Calculated properties

Crystal; Space group; Functional; Result
Y8ZnSe4S3; R-3m; r²SCAN; S 3p-band center vs. E_F (occupied states) -5.41 eV
Pt5GaSn; P4/mmm; r²SCAN; "CIE 1976 lightness 82; a* (CIELAB colour) 2; CIE b* 2; CIE 1976 a,b chroma 2"
HfZr3Zn8; P3m1; r²SCAN; "shortest Zn–Zn bond length 2.53 Å; distance between the nearest hafnium and zinc atoms 3.02 Å; distance between the nearest zirconium and zinc atoms 3.02 Å"
Y4BiSb2As; P2/m; r2SCAN+rVV10; "Im ε_inter at ħω = 3 eV 12; Im ε_inter at ħω = 5 eV 11"
K2GaB5O10·4H2O; C222_1; r2SCAN+SOC; "spin-splitting energy ΔE (VB) 0.00 meV; conduction-band spin splitting 0.00 meV"
Nb2WMn; P4/mmm; r²SCAN; calculated band gap E_g 0.00 eV
CIF3; Cmce; r2SCAN+rVV10 shifted to the HSE06 gap; "RI at 589 nm (along a) 1.57; real part of the refractive index for E ∥ b at 589 nm 1.72; refractive index along the c axis at 589 nm 1.79"
Ta2FeCo; Amm2; r²SCAN; "⟨μ_spin(Fe)⟩ within atomic spheres 0.55 μB; ⟨μ_spin(Co)⟩ within atomic spheres 0.65 μB"
Sr2BiZnO5; Cmc2_1; r²SCAN; "plasma frequency 1.54 eV; rms band velocity at the Fermi level 2.56 ×10⁵ m/s; figure of merit ρ_0λ 56.4 ×10⁻¹⁶ Ω m²; minimum plasma frequency 0.64 eV; plasma frequency along the direction where it is highest 2.19 eV; figure of merit ρλ along the optimal transport axis 29.8 ×10⁻¹⁶ Ω m²"
CaNbF7; P2_1/m; r2SCAN shifted to the HSE06 gap; "real part of the refractive index for E ∥ b at 589 nm 1.62; refractive index along a* (λ = 589 nm) 1.62; refractive index along the c axis at 589 nm 1.64"
AgBiF4; I4_1md; r²SCAN; "mean Bader atomic volume of silver 21.8 Å^3; mean Bader atomic volume of bismuth 18.2 Å^3; mean Bader atomic volume of fluorine 17.3 Å^3"
Rb2NaCeF8; I-4m2; r²SCAN; net spin moment 0.08 μ_B/atom
SrAgBi; P6_3/mmc; r2SCAN+rVV10; calculated fundamental gap including spin–orbit effects 0.00 eV
K3Ce3GeS8; R-3m; r2SCAN+rVV10; "Ge 4s-band center vs. E_F (occupied states) -6.06 eV; germanium 4p occupation number per atom 1.7; sulfur 3p occupation number per atom 4.7; S 3p-band center vs. E_F (occupied states) -2.43 eV"
Rb3Mg2SnBr9; P-3m1; r2SCAN+rVV10; "rubidium 4p occupation number per atom 6.0; Rb 4p-band center vs. VBM (occupied states) -10.38 eV; tin 5s occupation number per atom 1.9; Sn 5s-band center vs. VBM (occupied states) -4.75 eV; tin 5p occupation number per atom 1.5; bromine 4p occupation number per atom 5.7"
Sr(NH3)2Br2; C2/m; r2SCAN+rVV10; "modulus of the nitrogen nuclear quadrupole coupling e²Qq/h 3.54 MHz; highest N NQR frequency 2.68 MHz; main component V_zz of the EFG tensor at Br -4.62 ×10²¹ V/m²; Br-site field-gradient asymmetry parameter 0.27; modulus of the bromine nuclear quadrupole coupling e²Qq/h 34.5 MHz; highest Br NQR frequency 17.5 MHz"
Ag3RuO3F3; R3; r²SCAN; "silver 4d occupation number per atom 9.8; Ag 4d-band center vs. E_F (occupied states) -2.16 eV; ruthenium 4d occupation number per atom 5.5; Ru 4d-band center vs. E_F (occupied states) -4.91 eV; oxygen 2p occupation number per atom 4.8; O 2p-band center vs. E_F (occupied states) -3.98 eV"
Sc6MnP2; P-62m; r²SCAN; "elastic tensor component C11 155 GPa; elastic tensor component C12 50.6 GPa; elastic tensor component C13 51.4 GPa; elastic tensor component C33 104 GPa; elastic tensor component C44 64.5 GPa"
Sr3Ca5Mn8O23; Pm; r2SCAN+U; net spin moment 0.34 μ_B/atom
KTl2CeCl6; P2_1/c; r2SCAN+U; formation energy from the elements -2.01 eV atom⁻¹
Bi2O(SeO4)2; P-1; r2SCAN+SOC; "spin-splitting energy ΔE (VB) 0.00 meV; VB spin-splitting coefficient α 0.00 eV Å; conduction-band spin splitting 0.00 meV; spin-splitting parameter α of the conduction band 0.00 eV Å"
TiNiZn2; I4/mmm; r²SCAN; "modulus of the nickel nuclear quadrupole coupling e²Qq/h 7.37 MHz; highest Ni NQR frequency 3.68 MHz"
C8H18Cl2N2O2Zn; P-1; r2SCAN+rVV10 shifted to the HSE06 gap; "refractive index in the long-wavelength limit 1.61; high-frequency dielectric constant 2.60; index of refraction n for 589 nm light 1.63; long-wavelength refractive-index anisotropy 0.055; birefringence Δn at 589 nm 0.057; Abbe number 62"
CoNi4Cu; P4/mmm; r2SCAN+SOC; "orbital magnetic moment of cobalt with spins along c 0.085 μB; m_orb(Co) for M ∥ a 0.071 μB"